Simulation summary

formula; space group; method; formation energy [eV per atom]
Ba2GdInSe5; Cmc2_1; rev-vdW-DF2; -1.7